Simulation summary

## LiMnPO4 (lithium manganese phosphate) (No. 63), Fe_Mn, substitution level 1/4
BEEF-vdW results
remark: not the ground state
net spin moment of the cell: 19 μB
largest spin moment on one atom: 4.538 μB

## MgYAg6 (C2/m), neutral Ag vacancy (next to 8 Ag, 1 Mg and 3 Y), 32-atom cell
HSE06 results
density of states within about 0.4 eV of the Fermi level: 0.342 states/eV per atom

## VTiHf2O8 (No. 47), neutral Ti_Hf (site 2 of 2), 36-atom simulation cell
vdW-DF2 results
net spin moment of the cell: 3 μB
largest spin moment on one atom: 1.038 μB

## 4Hb-tantalum diselenide, Br_Se (site 2 of 2), substitution level 1/32
r²SCAN+D3(BJ) results
remark: doubtful: the cells may differ in a second way, such as a distortion that only some of them made, so their differences needn't come from the stated change
density of states within about 0.4 eV of the Fermi level: 0.466 states/eV per atom

## Al2Ag6La (No. 123), neutral V_La, 36 atoms per supercell, pure elements as reference
HSE06 results
remark: doubtful: it includes the strain energy of another functional's geometry
defect formation energy: 4.37 eV

## Ba2GaSe (Cmcm), (001) surface, 4.5 Å film
HSE06 results
theoretical smallest direct gap: 0.551 eV

## Sn2Al2La3 (No. 71)
N12 results
remark: doubtful: it includes the strain energy of another functional's geometry
energy of formation: -0.71 eV/atom

## Zr5C4 (No. 166)
r²SCAN-L results
density of states within about 0.2 eV of the Fermi level: 0.434 states/eV per atom

## Os2Mn2VTa3 (No. 107)
r²SCAN results
density of states within about 0.4 eV of the Fermi level: 0.820 states/eV per atom
energy of mixing from Ta2MnOs and V2MnOs in the P4/mmm structure: 25.91 meV/atom

## AuTi2 (No. 139)
EAM (force field) results
remark: doubtful: it relaxed to a cell whose proportions differ from the given one's by over 8%
shear modulus (Hill average): 26.93 GPa
Young's modulus (Hill average): 74.69 GPa
elastic constant C11: 162.1 GPa
elastic constant C12: 65.52 GPa
elastic constant C13: 100.5 GPa
elastic constant C33: 130.0 GPa

## (110)-oriented Heusler SnNi2Nb surface, 13.0 Å thick film
PBEsol results
work function: 4.59 eV

## Al4Pd4Ca3 (No. 121), neutral V_Ca, 33-atom simulation cell
LDA results
density of states within about 0.4 eV of the Fermi level: 0.479 states/eV per atom